MACE-MPA-0 (machine-learned potential) gives Al3InGa2N6 (P1) an energy of mixing from AlGaN2 and AlInN2 in the Cm structure of 7.638 meV/atom.